Within rev-vdW-DF2, Zr2Te3Br [R3m] is found to have a theoretical density of 6.14 g/cm^3, a formation energy ΔEcp relative to the most competing phases of 54 meV/atom and a DOS(EF) of 0.57 per eV per atom.
MoAl3 [Immm] was studied in DFT-r2SCAN, where its theoretical density equals 4.91 g/cm^3, its formation energy ΔEcp relative to the most competing phases equals 44 meV/atom, its energy of cohesion equals 4.41 eV per atom and its DOS(EF) equals 0.33 per eV per atom.
Within r2SCAN+rVV10, RbAg2PS4 [I-42m] is found to have a theoretical density of 4.20 g/cm^3, a formation energy ΔEcp relative to the most competing phases of -15 meV/atom and an energy of cohesion of 3.47 eV per atom.
BiInO4 [Cmmm] was studied in DFT-r2SCAN, where its theoretical density equals 8.03 g/cm^3, its formation energy ΔEcp relative to the most competing phases equals 23 meV/atom and its energy of cohesion equals 3.97 eV per atom.
Within r2SCAN+D4, Ti2O3(TeO3) [P2_1] is found to have a theoretical density of 4.87 g/cm^3 and a formation energy ΔEcp relative to the most competing phases of 67 meV/atom.
KSrH3 [R3c] was studied in DFT-r2SCAN, where its theoretical density equals 2.06 g/cm^3, its formation energy ΔEcp relative to the most competing phases equals 77 meV/atom and its energy of cohesion equals 2.37 eV per atom.
Al5AsO9 [P-3] was studied in r2SCAN+rVV10, where its theoretical density equals 4.01 g/cm^3, its formation energy ΔEcp relative to the most competing phases equals 11 meV/atom and its energy of cohesion equals 6.18 eV per atom.
Ag3In3Te4I4 [P-4] was studied in r2SCAN+rVV10, where its theoretical density equals 5.51 g/cm^3, its formation energy ΔEcp relative to the most competing phases equals 1 meV/atom and its energy of cohesion equals 2.78 eV per atom.
Ag3Al [Fm-3m] was studied in DFT-r2SCAN, where its theoretical density equals 8.72 g/cm^3, its formation energy ΔEcp relative to the most competing phases equals 51 meV/atom, its energy of cohesion equals 3.06 eV per atom and its DOS(EF) equals 0.25 per eV per atom. Experimentally, Ag3Al (Mn type (cP20), P4332) has a density of 8.7 g/cm³.
Within DFT-r2SCAN, K2P2S6 [Immm] is found to have a theoretical density of 2.08 g/cm^3, a formation energy ΔEcp relative to the most competing phases of -41 meV/atom and an energy of cohesion of 3.41 eV per atom.
Within DFT-r2SCAN, AgAl2 [I4/mcm] is found to have a theoretical density of 5.16 g/cm^3, an energy of cohesion of 3.25 eV per atom and a DOS(EF) of 0.331 per eV per atom.
ThWB2 [Pnma] was studied in DFT-r2SCAN, where its theoretical density equals 12.75 g/cm^3, its formation energy ΔEcp relative to the most competing phases equals 114 meV/atom, its energy of cohesion equals 6.88 eV per atom and its DOS(EF) equals 0.33 per eV per atom.
Cr3Si-type Nb3Os was studied in DFT-r2SCAN, where its theoretical density equals 11.42 g/cm^3, its formation energy ΔEcp relative to the most competing phases equals -60 meV/atom, its energy of cohesion equals 7.16 eV per atom and its DOS(EF) equals 0.65 per eV per atom. As measured, it has a density of 11.59 g/cm³.
Within DFT-r2SCAN, ScOI [P2_1/c] is found to have a theoretical density of 4.40 g/cm^3, a formation energy ΔEcp relative to the most competing phases of 6 meV/atom and an energy of cohesion of 5.51 eV per atom.
Within r2SCAN+U, LiUF6 [R-3] is found to have a theoretical density of 5.28 g/cm^3 and a formation energy ΔEcp relative to the most competing phases of -66 meV/atom.
Within DFT-r2SCAN, Ta6NbAl [I212121] is found to have a theoretical density of 14.06 g/cm^3, an energy of cohesion of 7.35 eV per atom and a DOS(EF) of 0.958 per eV per atom.
TmPt2B [P6_222] was studied in DFT-r2SCAN, where its theoretical density equals 14.92 g/cm^3, its formation energy ΔEcp relative to the most competing phases equals -68 meV/atom and its DOS(EF) equals 0.19 per eV per atom.
Within DFT-r2SCAN, As2Te3 [P2_1/c] is found to have a theoretical density of 5.35 g/cm^3, a formation energy ΔEcp relative to the most competing phases of 12 meV/atom and an energy of cohesion of 2.50 eV per atom. When it is measured, the density is 6.1 g/cm³. When As2Te3 (C2/m) is measured, the cohesive energy is 2.64 eV per atom (heats of formation).
Sr2H2(BH4)I [R3m] was studied in DFT-r2SCAN, where its theoretical density equals 3.13 g/cm^3, its formation energy ΔEcp relative to the most competing phases equals 38 meV/atom and its energy of cohesion equals 3.21 eV per atom.
Within DFT-r2SCAN, La(CN2)F [Cmcm] is found to have a theoretical density of 4.95 g/cm^3, a formation energy ΔEcp relative to the most competing phases of -18 meV/atom and an energy of cohesion of 6.30 eV per atom.
Within DFT-r2SCAN, LiMgIn2 [I4/mmm] is found to have a theoretical density of 5.06 g/cm^3, an energy of cohesion of 2.27 eV per atom and a DOS(EF) of 0.31 per eV per atom.
Within DFT-r2SCAN, HfZnAl2 [I4/mmm] is found to have a theoretical density of 7.40 g/cm^3, a formation energy ΔEcp relative to the most competing phases of 79 meV/atom, an energy of cohesion of 4.10 eV per atom and a DOS(EF) of 0.32 per eV per atom.
LiCaLaCl6 [P3] was studied in r2SCAN+rVV10, where its theoretical density equals 3.28 g/cm^3, its formation energy ΔEcp relative to the most competing phases equals 30 meV/atom and its energy of cohesion equals 4.42 eV per atom.
Within DFT-r2SCAN, Heusler Co2MnSb [Fm-3m] is found to have a theoretical density of 9.18 g/cm^3, a formation energy ΔEcp relative to the most competing phases of -22 meV/atom, an energy of cohesion of 3.97 eV per atom and a DOS(EF) of 0.20 per eV per atom.